Calculated properties

Compound  Space group  System  Theory  Result
HfNb₂S₆  P3̄1m  -  HSE06+D3(BJ)  mean atomic volume 18.7 A^3/atom
LaAg₂Ga₂  I4/mmm  -  r²SCAN  ΔE_f -0.46 eV atom⁻¹
BaAg₂Br₈  I422  -  HSE06  calculated energy gap 0.00 eV
Ba2SeH2  P-3m1  at 4 GPa  DD-r2SCANH  calculated energy gap 3.62 eV
MgNb2S6  C2/m  -  r²SCAN  wavenumber of the lowest-lying optical phonon at the Brillouin zone centre (negative if imaginary) 65.87 cm^-1; ⟨ε_∞⟩ 6.692; direction-averaged n(0) 2.587
CrIr₃  Pm3̄m  +3% uniaxial strain along [111], other dimensions held  r²SCAN  net magnetic moment μ 0.34 μ_B/atom
Ba₂SrInN  P4/mmm  -  MS-PBEl  mean atomic volume 33.7 A^3/atom
cubic antiperovskite Mg₃NP  -  -  r²SCAN  crystal density 2.736 g/cm³; average nearest-neighbor distance 2.248 Å; length of lattice vector a 4.152 Å; mean bond length between the P site and its 12 nearest neighbours 2.936 Å